1. intragranular diffusion of Ti in bulk Al: r2SCAN (remark: this method missed its lab check) excess energy of Ti on a substitutional site over the most favorable Ti configuration there 0.00 eV, relative energy of the substitutional Ti–vacancy pair on Al sites, referenced to the most stable Ti state there 0.64 eV